DFT results

Within r2SCAN+rVV10, C₁₇H₁₄ClN₃O₄S (P-1) is found to have a ΔH_f of -0.1 eV/atom.

Within DFT-r2SCAN, Ti₄GaN₂S (P-6m2) is found to have a ΔH_f of -1.5 eV/atom.

Within r2SCAN+rVV10, C₁₃H₂₂N₂O (P-1) is found to have a ΔH_f of -0.2 eV/atom.

Sn₂RhLa₆ (P-62m) was studied in DFT-r2SCAN, where its ΔH_f equals -0.7 eV/atom.